DFT results

BEEF-vdW gives Hg<sub>2</sub>NbF<sub>6</sub> (10-10) in P-31m (film 17.3 angstroms in thickness) (remark: doubtful) a work function of 6.60 eV.
HSE06 gives CoPd<sub>2</sub> (100) in C2/m (film 19.4 angstroms in thickness) a work function of 4.53 eV.
mBEEF gives the (11-20) surface of Ge2Te3 in R-3m (10.1 Å film) a work function of 5.17 eV.
r²SCAN predicts that the (110) surface of NiAgAl2 in P4/mmm (6.1 Å film) has a work function of 4.61 eV.
HSE06 gives Pd<sub>6</sub>ZnIn<sub>5</sub> (010) in C2/m (film 13.7 angstroms in thickness) (remark: doubtful) a work function of 4.49 eV.
r²SCAN predicts that Nb<sub>2</sub>W<sub>8</sub>Mo (001) in C2/m (film 6.8 angstroms in thickness) has a work function of 3.84 eV.
r²SCAN gives V<sub>5</sub>Al<sub>4</sub> (110) in I4/mmm (film 12.2 angstroms in thickness) a work function of 4.65 eV.
PBEsol predicts that Mn<sub>3</sub>Zn<sub>2</sub>Ga<sub>2</sub> (100) in C2/m (film 4.5 angstroms in thickness) has a work function of 4.39 eV.
HSE06 gives half-Heusler ZrRuSb (110) (film 6.6 angstroms in thickness) a work function of 3.82 eV.
PBEsol gives Ca<sub>3</sub>ZnAl<sub>3</sub>Ge<sub>2</sub> (10-10) in P-62m (film 12.1 angstroms in thickness) a work function of 2.87 eV.
r²SCAN gives a Zn atom occupying an Al lattice site in a sheet of aluminum chloride (1 out of 8) a work function of 8.08 eV.
PBEsol predicts that silver orthotellurate (11-20) in R-3 (film 5.1 angstroms in thickness) has a work function of 5.04 eV.